Computed values

Calculations on rhombohedral SrYMgZr2N5 [R3m] with a learned potential, quasi-harmonic to first order, on a structure that the potential relaxed and DFT didn't yield a thermal expansion coefficient along the c axis at 300 K from a machine-learned potential of 9.5 ×10⁻⁶ K⁻¹.
Calculations on the (0001) face of rhombohedral magnesium hafnate [R-3] with r2SCAN yield an ionization energy of 6.05 eV.
Calculations on triclinic Fe2HfSe4 [P-1] with r2SCAN+rVV10 yield a volume of 23.0 Å^3/atom.
Calculations on cubic Ti4Cu8Al3Sb [Pm-3m] with r2SCAN yield a magnetic moment of 0.00 μ_B/atom.
With r2SCAN, we obtain for tetragonal SrW2Ni [I4/mmm] a volume of 19.5 Å^3/atom.
With r2SCAN, we obtain for orthorhombic Nb5VS8 [Pbam] a theoretical energy band gap of 0.00 eV.
Calculations on the (110) surface of Ir2MoO6 [P42/mnm] with r2SCAN yield a surface energy σ of 1.34 J/m².
Calculations on tetragonal K2PdH4 [I4/mmm] with r2SCAN yield a B_0 of 16 GPa.